1. YHfIr2 [P4/mmm], niobium atom occupying a hafnium lattice site, 1 in 8: GAM density of electronic states g(E) within roughly 0.4 eV on either side of the Fermi level 0.696 states/eV per atom
2. Ag3VTe4 [Pmn21], tantalum atom occupying a vanadium lattice site, 1 in 4: PBEsol energy of substitution 0.1 eV
3. AuBiO2, (001)-oriented film, about 12 Å thick (on the ordered crystal's own axes): PBEsol ionization potential (IP) 4.8 eV
4. C40 TaSi2 [P6422], gold atom occupying a tantalum lattice site, 11.1% Au: r2SCAN+SOC density of electronic states g(E) within roughly 0.4 eV on either side of the Fermi level 0.285 states/eV per atom
5. Cd2ZnSSe2 [Cmc21]: GAM (remark: doubtful: it includes the strain energy of another functional's geometry) formation energy per atom -0.5 eV/atom
6. ordered In0.6Ga0.4Sb [F222], tin atom occupying an antimony lattice site (site 3 of 3), 1 in 15: PBEsol energy of substitution 0.6 eV
7. MgZr4N5 [I4/m]: r2SCAN density of electronic states g(E) within roughly 0.4 eV on either side of the Fermi level 0.216 states/eV per atom
8. BaSr5ZrO8 [Immm]: rigid-ion Morse (force field) transverse wave speed cT in a polycrystalline solid 2.815 km/s, Debye temperature derived from elastic moduli 353.8 K
9. BaBi5 [Immm], (100) facet, 7.6 Å film: r2SCAN+SOC (remark: doubtful: it includes the strain energy of another functional's geometry) γ_surf 0.3 J/m^2
10. Ca3IrIn3Ge2 [P31m], arsenic atom occupying a germanium lattice site, 1 in 6: PBEsol energy of substitution -1.0 eV
11. Sn2Si5CGe6 [P1], neutral silicon interstitial, 28-atom cell, from the pure elements: MACE-MPA-0 (machine-learned potential) E_form 0.1 eV
12. face-centered cubic Au, substitutional vanadium, 1 in 27: PBEsol energy of substitution 0.3 eV
13. Cd3ZnSSe3 [Pm], neutral selenium vacancy (site 3 of 3), 32-atom cell, from the pure elements: HSE06 (remark: doubtful: it includes the strain energy of another functional's geometry) E_form 2.5 eV
14. LaZnAsN [P63mc]: r2SCAN density of electronic states g(E) within roughly 0.2 eV on either side of the Fermi level 0.925 states/eV per atom
15. Y4ScSb5 [I4/m], (100) surface, 19.1 Å film: r2SCAN mean NN distance 2.993 angstrom, film thickness (nucleus to nucleus) 18.85 angstrom, minimum interatomic distance 2.831 angstrom
16. ZrTi2Al5 [C2/m], neutral zirconium vacancy, 32-atom cell: r2SCAN density of electronic states g(E) within roughly 0.4 eV on either side of the Fermi level 0.513 states/eV per atom
17. ordered Sn0.1Si0.4Ge0.5 [R3m], gallium atom occupying a silicon lattice site (site 1 of 4), 1 in 16: HSE06 density of electronic states g(E) within roughly 0.4 eV on either side of the Fermi level 0.074 states/eV per atom
18. LiCdBO3 [P-1], (110) facet, 13.1 Å film: HSE06 ionization potential (IP) 6.1 eV
19. U2AsN2 [P-3m1]: TM density of electronic states g(E) within roughly 0.2 eV on either side of the Fermi level 1.296 states/eV per atom, degree of spin polarisation around EF 79.26 %, maximum site-projected spin moment 1.449 μB; vs experiment: ordered moment 1.3 μB (for U, 4.2 K)
20. Cs2IrCl4Br2 [I4/mmm], antimony atom occupying an iridium lattice site, 1 in 4: r2SCAN length of lattice vector a 7.571 angstrom, c-axis length 10.08 angstrom, average distance from the dopant site to its 6 nearest neighbors 2.465 angstrom, change in cell volume per atom 1.747 %
21. MgCdCu2O4 [Cmmm]: r2SCAN average volume per atom 10 Å³ per atom
22. Ag2GeTe3 [Cmc21], (010) facet, 3.8 Å film: PBEsol+D3(BJ) electron affinity (EA) 3.9 eV
23. In2BNP2 [P3m1], neutral interstitial oxygen atom, 24-atom cell: PBEsol density of electronic states g(E) within roughly 0.4 eV on either side of the Fermi level 0.096 states/eV per atom
24. GeSi3C3Sn [P1], neutral tin interstitial, 32-atom cell: TASK density of electronic states g(E) within roughly 0.4 eV on either side of the Fermi level 0.106 states/eV per atom